DFT results

- ZnRuSc2 (P4/mmm, #123): r2SCAN minimum Sc–Ru interatomic distance 2.77 angstrom, minimum Sc–Zn interatomic distance 2.90 angstrom
- In2Pt3Sb (Cmcm, #63): r2SCAN mean atomic volume 20.4 Å3/atom